Calculated properties

When polar orthorhombic (Pca21) ZrO2 with Ti on 12.5% of the cation sites (stress-free, one quasi-random Zr28Ti4O64 cell, uniform polarization reversal through the tetragonal structure) is calculated with r²SCAN+rVV10, the volume per cation site (at the transition state) is 33.59 Å³ and the theoretical band gap (at the transition state) is 3.4 eV. When a Si atom (bonded to 4 C at 1.88 to 1.89 Å; 5.8 Å into the 4H-SiC from the interface at the Si face (0001) of 4H-SiC) in a stack of Al2O3/4H-SiC(0001) is calculated with PBEsol ΔSCF on HSE06 geometries (remark: atoms' shifts narrowly missed their lab check; one small model of the interface; the frozen core made Si's shifts 12% too large in test molecules), the core-level Si 2p binding-energy shift (relative to the mean line inside the 4H-SiC) is 0.00 eV, the initial-state part of the Si 2p shift (relative to the mean line inside the 4H-SiC) is 0.00 eV and the final-state (screening) part of the Si 2p shift (relative to the mean line inside the 4H-SiC) is 0.00 eV. We ran HSE06 on Ga on Ge's site in free-standing monolayer GeSe (puckered) (remark: such sites, shapes and spins missed their lab check) and found that its net spin moment (charge -1) is 0.0 μB, its distance from the Ga atom to its nearest neighbour, Se (charge -1) is 2.78 Å and its Bader charge of the Ga atom (charge -1) is 0.53 e. When wurtzite GaN with Sc on 25% of the cation sites (stress-free, one quasi-random Ga36Sc12N48 cell, uniform polarization reversal through the layered hexagonal structure) is calculated with r2SCAN (remark: the same calculation in r2SCAN+rVV10 missed its lab check; real films switch at far lower fields), the intrinsic coercive field from the path's steepest slope (forward) is 26.6 MV/cm and the intrinsic coercive field from the path's steepest slope (backward) is 26.3 MV/cm. We ran r2SCAN on an In atom (bonded to 6 O; 3.60 Å from the defect) at interstitial H (charge +1; as a hydroxyl; nearest metals In at 2.3 Å, In at 2.6 Å, In at 2.7 Å, In at 2.7 Å and Ga at 3.0 Å) in amorphous In-Ga-Zn oxide (In:Ga:Zn = 2:2:1) (remark: such values missed their lab check, which had only other elements; a learned potential made the glass; includes a lasting rearrangement of the glass) and found that its quadrupole coupling C_Q of ¹¹⁵In is -193 MHz and its field-gradient asymmetry η is 0.84. We ran PBEsol on Si vacancy in Zr2Si (I4/mcm) (remark: the same calculation in r2SCAN missed its lab check on diffusion in compounds) and found that its migration barrier (along c) is 1.62 eV and its activation energy of diffusion, formation plus migration (along c, stoichiometric crystal at 300 °C) is 4.05 eV. We ran r²SCAN+rVV10 on the reaction Cl(g) → Cl(surface) on Cl adsorbed on clean Si(100)-p(2×2) with tilted dimers, 5.1 atoms/nm² (surface unit cell of 1.18 nm²) (remark: this method missed its lab check on metals) and found that its mean reaction energy (from zero up to this coverage) is -4.15 eV. We ran r²SCAN+rVV10 on wurtzite Al0.75Sc0.25N with Zn on 8.33% of the cation sites and Si on 8.33% of the cation sites (stress-free, one quasi-random Al28Sc12Si4Zn4N48 cell) and found that its static permittivity perpendicular to c (at fixed strain) is 9.52 and its static permittivity along c (at fixed strain) is 12.70. When an O atom (bonded to 3 Hf at 1.98 to 2.27 Å; 4.3 Å into the amorphous HfO2 from the electrode's outer plane) in a stack of Ti3AlC(001)/a-HfO2/Ti3AlC(001) stack is calculated with LAK ΔSCF on r²SCAN geometries (remark: atoms' shifts narrowly missed their lab check; one small model of the interface; the stack's own moments are left out; the shift's zero is unsure by a few tenths of an eV), the core-level O 1s binding-energy shift (relative to the mean line 3 to 5.5 Å from the metal in the amorphous HfO2) is -0.32 eV. When Ag_Mo in free-standing monolayer 2H-MoS2 is calculated with dielectric-dependent range-separated hybrid r²SCAN, the most stable charge with Fermi level in mid gap is 0.00 e, the highest stable charge is 1 e and the lowest stable charge is -1 e. We ran ωB97M-V//PBE0-D3(BJ) on the gas-phase reaction RhCl(CO)2 → RhCl(CO) + CO (remark: not checked against measurements; unsure, as CCSD(T) disagrees; spin-orbit coupling is treated only roughly) and found that its bond dissociation enthalpy at 298 K is 166.5 kJ/mol, its Gibbs energy of reaction at 298 K and 1 bar is 124 kJ/mol, its Gibbs energy of reaction at 500 K and 1 bar is 95 kJ/mol and its Gibbs energy of reaction at 700 K and 1 bar is 67 kJ/mol. When the gas-phase dissociative electron attachment e⁻ + TiCl(OMe)3 → TiCl(OMe)2⁻ + OCH3 is calculated with B2GP-PLYP-D3(BJ)//ωB97X-D3(BJ) (remark: not checked against measurements; a ground state's spin is unsure), the thermochemical threshold energy at 0 K is 3.70 eV. When Na on Mg's site next to a vacancy of Mg in MgO (Fm-3m) (in its lowest form at each charge) is calculated with HSE06 (remark: the supercell may bias an open shell's anisotropy; not checked against measurements), the slope of the formation energy with tensile biaxial strain in the (001) plane (charge +1, Fermi level at the valence band top, minimum over orientations) is -123 meV/%, the slope of the formation energy with tensile biaxial strain in the (001) plane (charge +1, Fermi level at the valence band top, maximum over orientations) is -108 meV/%, the slope of the formation energy with tensile strain under uniaxial stress along [110] (charge +1, Fermi level at the valence band top, minimum over orientations) is -61 meV/% and the slope of the formation energy with tensile strain under uniaxial stress along [110] (charge +1, Fermi level at the valence band top, maximum over orientations) is -43 meV/%. When a Si atom (bonded to 4 Cl) of intact adsorbed SiCl4 on clean Mo(110) surface (surface concentration Γ = 0.89 nm⁻²) is calculated with r²SCAN ΔSCF on r²SCAN+rVV10 geometries (remark: not checked against measurements; at best metastable, as a reacted form is lower), the core-level Si 2p3/2 binding-energy shift (relative to Si bonded to 4 Cl in gaseous SiCl4, after adding the adsorbate-free surface's work function) is -2.29 eV, the initial-state part of the Si 2p3/2 shift (relative to Si bonded to 4 Cl in gaseous SiCl4, after adding the adsorbate-free surface's work function) is 1.18 eV and the final-state (screening) part of the Si 2p3/2 shift (relative to Si bonded to 4 Cl in gaseous SiCl4, after adding the adsorbate-free surface's work function) is -3.47 eV. When the reaction SiMe2(nOct)(NMe2) → C12H28NSi* + H* (by C-H scission; SiMe2(nOct)(NMe2) = (dimethylamino)dimethyl(octyl)silane) on clean Ru(0001) surface (1.57 nm² surface unit cell) is calculated with optB88-vdW//r²SCAN+rVV10 (remark: r2SCAN+rVV10 missed its lab check on barriers; crowded by its periodic images), the activation barrier (from the adsorbed state) is 0.46 eV and the transition-state energy (relative to the separated reactants) is -1.59 eV. When the reaction C4H12NSi* + H2 → C4H13NSi + H* at a full inhibitor layer of bis(dimethylamino)dimethylsilane (bound by SiMe2(NMe2)2 + H* → SiC4H12N* + C2H7N; 3.1 per nm²) on amorphous Ta2O5 film surface with an areal OH density of 4.7/nm² (1.27 nm² surface unit cell) is calculated with optB88-vdW//r²SCAN+rVV10 (remark: r2SCAN+rVV10 missed its lab check on layers' densities and losses; from a constrained structure, not a true saddle; one patch of a glass that a learned potential made; the slab has a lower form), the activation barrier (from the adsorbed state) is 2.56 eV and the transition-state energy (relative to the separated reactants) is 2.51 eV.